Computed values

DFT-HSE06 run on Cd4CaO5 (#87) finished: calculated energy gap = 1.63 eV
DFT-HSE06 run on calcium magnesium oxide (#115) finished: calculated energy gap = 4.35 eV
DFT-r2SCAN run on TiHf2O6 (#60) finished: calculated energy gap = 3.82 eV
vdW-DF-cx run on BiSnLa (#63) finished: calculated energy gap = 0.00 eV
r2SCAN+D4 run on BiZr (#63) finished: calculated energy gap = 0.00 eV
an optimally tuned hybrid with spin-orbit coupling run on ordered ZnTe0.25S0.75 (#160) finished: calculated energy gap = 1.42 eV
DD-RSH-CAM with spin-orbit coupling run on rock-salt lithium bromide finished: calculated energy gap = 7.69 eV; vs experiment: band gap 7.6 eV (rock salt, mostly low-temperature values)
DFT-HSE06 run on Sc2SiS (Cmcm) finished: calculated energy gap = 0.00 eV